DFT results

Q: What does PBEsol give for a neutral Co-on-Fe antisite (next to 8 Co and 4 Ni) in Fe2Co3Ni3 (P4mm) (32-atom cell)?
A: The average outward relaxation of the first-neighbor shell around the defect is -0.013 Å and the greatest distance moved by any host atom is 0.019 Å.